- Ag2PdO2 (space group Immm): GGA-PBEsol computed E_gap (HOMO-LUMO) 0.000 eV